Q: What does r2SCAN+rVV10 shifted to the HSE06 gap give for CsCl2F (P4/mmm)?
A: The calculated absorption threshold measured from the band-gap energy is 0.42 eV, the threshold energy for direct absorption of 10 per micrometer is 4.57 eV, the absorption coefficient at 589 nm from direct transitions is 0.00 per μm and the ideal PCE at 0.5 μm absorber thickness (direct transitions only) is 0.0 %.

Q: What does r2SCAN+rVV10 give for C7H9N (P43)?
A: The n(C 2p) per atom summed over filled states is 2.9, the carbon 2p band centre (filled states only, valence band top at zero) is -4.56 eV, the n(H 1s) per atom summed over filled states is 0.7, the hydrogen 1s band centre (filled states only, valence band top at zero) is -5.68 eV, the n(N 2p) per atom summed over filled states is 4.2 and the nitrogen 2p band centre (filled states only, valence band top at zero) is -3.96 eV.

Task: estimate the HSE06 hybrid DFT result for Sn2SbAs (R3m).
Answer: calculated band gap in the presence of spin-orbit coupling 0.00 eV

Q: What does r2SCAN meta-GGA give for NbAu3Zn2 (P4/mmm)?
A: The electric field gradient V_zz at Nb is 6.18 ×10²¹ V/m², the η_Q(Nb) is 0.00, the absolute value of eQV_zz/h at the niobium nucleus is 47.9 MHz, the highest NQR transition frequency for Nb is 7.98 MHz, the electric field gradient V_zz at Zn is -0.63 ×10²¹ V/m² and the η_Q(Zn) is 0.00.

Task: estimate the r2SCAN meta-GGA result for SrPdPt2Ge2 (P-3m1).
Answer: Im ε_inter at ħω = 3 eV 8.8 and Im ε_inter at ħω = 5 eV 6.5

Task: estimate the r2SCAN meta-GGA result for ZrNi4Zn8 (I4/mmm).
Answer: volume-normalized absorption cross section of a small nanosphere in water (400–700 nm) 17 μm²/μm³ and volume-normalized absorption cross section of a small nanosphere in water (700–1350 nm) 5.1 μm²/μm³

Task: estimate the r2SCAN+U result for Li3MgNi3O8 (P1).
Answer: N_v at 300 K 1.3e+20 cm^-3, energy offset ΔE to the next same-spin valence band 0.41 eV and energy separation between the spin-up and spin-down valence-band maxima 0.46 eV

Q: What does r2SCAN+rVV10 give for SnO (Pca21)?
A: The E above hull is 59 meV per atom, the cohesive energy per atom is 4.56 eV per atom, the density is 5.88 g/cm3 and the formation energy per atom including spin-orbit coupling is -1.394 eV per atom.
Experimentally, SnO (P4/nmm) has a cohesive energy of 4.3 eV per atom (heat of atomization of crystalline solid). Experimentally, SnO (romarchite, P4/nmm) has a density of 6.398 g/cm³ (X-ray density). Experimentally, SnO (tetragonal, P4/nmm) has a formation enthalpy of -280.71 kJ/mol (298 K).